Calculated properties

SiH$_{4}$ on the clean, siloxane-closed (0001) surface of α-quartz SiO$_{2}$ (associative (non-dissociative) adsorption at 0.70 nm⁻²) was studied in r²SCAN+rVV10 (remark: not checked against measurements), where its ΔE$_{ads}$ (negative means binding) equals -0.17 eV.
atomic O adsorbed on amorphous Si3N4 with 4.3 F and 4.3 NH per nm² (0.86/nm² coverage) was studied in HSE06-D3//r²SCAN+rVV10 (remark: not checked against measurements; one small patch, and a learned potential made the glass; the surface is metastable, as it has a lower form; a bond of the surface opens), where its ΔE$_{ads}$ (negative means binding) equals -5.48 eV and its adsorption energy using one-half the total energy of free O$_{2}$ as the zero equals -2.77 eV.
Within r²SCAN+rVV10//rev-vdW-DF2, Mo((CH3)3CN)2(N(CH3)2)2 adsorbed on Mo(110) precovered with 9.1 O per nm² (surface cell area 1.75 nm²) (remark: the same calculation in rev-vdW-DF2 missed its lab check on clean surfaces; the layer rearranges into a higher form than its reference, and a lower one may exist) is found to have a binding energy to the surface (negative if bound) of -3.53 eV and a shift in adsorption energy vs. the clean surface (positive if weaker) of 1.74 eV.
Within RPBE-D3//r²SCAN+rVV10, phenol adsorbed on Si0.5Ge0.5(100)-(2×1), with one H on each dimer atom (associative (non-dissociative) adsorption at 0.82 nm⁻²) (remark: not checked against measurements; one random arrangement of the alloy) is found to have a ΔE$_{ads}$ (negative means binding) of -0.37 eV.
CF3COOH adsorbed on fluorinated monoclinic HfO2(-111), with 18.3 F per nm² (coverage 0.76 per nm², intact) was studied in rev-vdW-DF2//r²SCAN+rVV10 (remark: not checked against measurements; the surface is metastable, as it has a lower form; a bond of the surface opens), where its ΔE$_{ads}$ (negative means binding) equals -0.97 eV.
TiBr$_{4}$ adsorption on OH- and H-covered Si(100)-2×1, one OH and one H per dimer, all OH on the same side of the row (associative (non-dissociative) adsorption at 0.85 nm⁻²) was studied in HSE06-D3//r²SCAN+rVV10 (remark: not checked against measurements), where its ΔE$_{ads}$ (negative means binding) equals -1.06 eV.
Within r²SCAN+rVV10, W(CO)$_{6}$ on the bare ruthenium (0001) surface (associative (non-dissociative) adsorption at 0.99 nm⁻²) (remark: this method missed its lab check; at best metastable, as a reacted form is lower in r2SCAN+rVV10) is found to have a ΔE$_{ads}$ (negative means binding) of -3.93 eV.
Within ωB97M-V//r²SCAN+rVV10, SiMe4 adsorbed on amorphous InGaZnO4 with 6.9 OH per nm² (coverage 0.86 per nm², intact) (remark: not checked against measurements; one small patch, and a learned potential made the glass; the surface is metastable, as it has a lower form) is found to have a ΔE$_{ads}$ (negative means binding) of -0.60 eV.